With r²SCAN shifted to the HSE06 gap, we obtain for Li<sub>3</sub>NaSi<sub>6</sub> in Pnma a real part of the refractive index for E ∥ a at 589 nm of 4.54, a refractive index for 589 nm light polarised parallel to the b-axis of 4.87 and a n<sub>c</sub>(589 nm) of 4.79.
Calculations on CuTlAsO<sub>4</sub> in C2/c with r²SCAN shifted to the HSE06 gap yield a refractive index at 589 nm for light polarized at 29° to a of 1.87, a refractive index at 589 nm at 32° to the c axis of 2.02 and a refractive index for 589 nm light polarised parallel to the b-axis of 2.04.
Calculations on C<sub>17</sub>H<sub>17</sub>BrN<sub>2</sub> in P-1 with r²SCAN+rVV10 shifted to the HSE06 gap yield a refractive index at 589 nm for light polarized at 32° to a of 1.77, a refractive index for 589 nm light polarised at an angle of 38° to the b-axis of 1.86 and a refractive index at 589 nm at 14° to the c axis of 1.88.
Calculations on α-CoI<sub>2</sub> with r²SCAN+U+rVV10 shifted to the HSE06 gap yield a n<sub>o</sub>(589 nm) of 2.46 and a n<sub>c</sub>(589 nm) of 2.38.
Calculations on Se<sub>2</sub>F in P1 with r²SCAN+rVV10 shifted to the HSE06 gap yield a refractive index for 589 nm light polarised at an angle of 30° to the b-axis of 2.38, a RI at 589 nm (almost normal to the bc plane) of 2.88 and a refractive index at 589 nm at 53° to the c axis of 4.67.
With r²SCAN+rVV10 shifted to the HSE06 gap, we obtain for NpInCuSe<sub>3</sub> in Cmcm a real part of the refractive index for E ∥ a at 589 nm of 3.47, a refractive index for 589 nm light polarised parallel to the b-axis of 3.23 and a n<sub>c</sub>(589 nm) of 3.00.
Calculations on Cr<sub>2</sub>MnK<sub>2</sub>S<sub>6</sub> in C2/m with r²SCAN shifted to the HSE06 gap yield a refractive index at 589 nm nearly normal to the ab plane of 2.23, a refractive index for 589 nm light polarised parallel to the b-axis of 3.30 and a refractive index at 589 nm for light polarized at 3° to a of 3.33.
Calculations on Sn<sub>2</sub>Ni<sub>3</sub>Li<sub>5</sub>O<sub>10</sub> in P-1 with r²SCAN+U shifted to the HSE06 gap yield a refractive index at 589 nm for light polarized at 38° to a of 1.21, a refractive index for 589 nm light polarised at an angle of 25° to the b-axis of 1.81 and a refractive index at 589 nm at 32° to the c axis of 1.97.